First-principles data

compound  space group  system  theory  result
CdS  R3m  (10-14) facet, S termination above Cd and, on the other side, Cd termination above S  r²SCAN+rVV10  γ<sub>avg</sub> 0.67 J m-2; offset of occupied surface levels above the VB edge 0.43 eV; mean direction-averaged surface stress (tensile positive) 0.1 N/m
Sr5Ge3  I4/mcm  (001) surface, ending in Ge over 2 Sr and, on the other side, ending in 2 Sr over SrGe2  r²SCAN  γ<sub>avg</sub> 0.82 J m-2; mean direction-averaged surface stress (tensile positive) -0.6 N/m